Simulation summary

CaAl2.5Ga1.5O7 in C2/c, randomly mixed alloy / r2SCAN / ΔHf: -2.93 eV per atom
AgZnVO4 in I-4, vacant Zn site / r2SCAN with HSE06 band edges (remark: further charges may be stable) / charge-state transition level (2−/1−) referenced to the VBM: 2.03 eV / charge-state transition level (2−/1−) under the CBM: 1.73 eV
ZrSiO4 in I41/amd, N on O's site next to Y on Zr's site / HSE06 (remark: N_O–Y_Zr(+4) may not be converged; the host may rearrange around N_O–Y_Zr(+4); N_O(+5) can rearrange into a lower defect; N_O(+5) may not be converged; the host may rearrange around N_O(+5)) / Eb for p-type limit, EF = Ev (positive = bound): 1.57 eV
AgAuF4 (silver tetrafluoroaurate) in I4/mcm, (001)-oriented surface, top layer half a plane of Ag, then 2 F, from the bulk band edges / HSE06 / ionization energy: 6.75 eV
Cs3ZnH5 in I4/mcm, Zn vacancy, in equilibrium with the phases into which the crystal would decompose / r2SCAN with HSE06 band edges (remark: further charges may be stable) / defect formation energy ΔHD,q (q = +2, EF = EV): -1.50 eV / defect formation energy ΔHD,q (q = +1, EF = EV): 0.21 eV / defect formation energy ΔHD,q (q = 0, EF = EV): 1.76 eV / defect formation energy ΔHD,q (q = -1, EF = EV): 5.16 eV / defect formation energy ΔHD,q (q = -2, EF = EV): 7.40 eV
(100)-oriented L10 NiCu surface, top layer Ni, then Cu and, on the other side, top layer Cu, then Ni / r2SCAN / averaged surface energy E_surf: 2.11 J/m² / mean direction-averaged surface stress (tensile positive): 1.4 N/m
(100)-oriented alluaudite-like Na3In2(PO4)3 surface, top layer O, then 2 O, from the bulk band edges / r2SCAN / electron affinity: 3.82 eV
Ge2P2S6 in Pc, Se on S's site, site 2a at 0.2 0.07 0.34, in the growth that favours it most / r2SCAN+rVV10 with HSE06 band edges (remark: further charges may be stable) / energy of defect formation with the Fermi level at the gap centre: 0.06 eV
(0001)-oriented Ba3Al3P5 surface in R-3c, top layer 3 Ba, then 3 P / r2SCAN+rVV10 / calculated energy gap at the surface: 1.61 eV
ordered Ga0.75Al0.25P in P-43m, aluminum–gallium anti-site defect pair, charge: 0 / r2SCAN / defect formation energy E_form of a closely spaced antisite pair: -0.01 eV
AgAlTe2 in I-42d, self-trapped hole / r2SCAN+rVV10 (remark: no self-trapped carrier was found) / stabilisation energy of the self-trapped state: 0.00 eV
LaTa3O9 in Pnma, substitutional N on the O site, crystallographic site 8d, x/a = 0.03, y/b = 0.03, z/c = 0.16 / HSE06 / charge-state transition level (2+/3+) referenced to the VBM: 0.92 eV / charge-state transition level (2+/3+) under the CBM: 3.37 eV
Cu2ZnSiTeS3 in Cm, Ni on Zn's site, in the growth that favours it most / r2SCAN with HSE06 band edges (remark: further charges may be stable) / defect formation energy ΔHD,q (q = 0, EF = EV): 0.77 eV / defect formation energy ΔHD,q (q = -1, EF = EV): 1.75 eV / defect formation energy ΔHD,q (q = -2, EF = EV): 3.88 eV
(10-14)-oriented rhombohedral double perovskite lanthanum nickel manganite surface, top layer 2 O, then La2NiMnO2, from the bulk band edges / HSE06 / ionization energy: 6.57 eV
(103)-oriented Ni4Ir3 surface in I4/mmm, top layer Ni, then Ni and Ir / r2SCAN / work function: 4.77 eV
(100)-oriented Ir4Ge5 surface in P-4c2, top layer Ge, then Ge and 4 Ir, from the bulk band edges / r2SCAN / electron affinity: 4.36 eV